Calculated properties

Compound; Symmetry; Case; Functional; Remark; Result
Y3Rh; Pnma; (010) surface, ending in Y over YRh; r2SCAN meta-GGA; -; surface energy 1.04 J/m2
BiSiTe3; R-3; Br on Te's site; DD-RSH-CAM; further charges may be stable; "transition level above valence band (+1/-1) 1.07 eV; transition level below conduction band (+1/-1) 0.16 eV"
tetragonal AlCuNi2; P4/mmm, tetragonal; (111) face, terminated by AlCuNi2 over AlCuNi2; r2SCAN meta-GGA; -; "outer atoms move out from slab middle (Cu) 0.03 Å; outer atoms move out from slab middle (Ni) -0.08 Å; outer atoms move out from slab middle (Al) 0.06 Å"
BaInP; Pnma; (001) surface, ending in In over Ba; r²SCAN+rVV10; -; work function 3.49 eV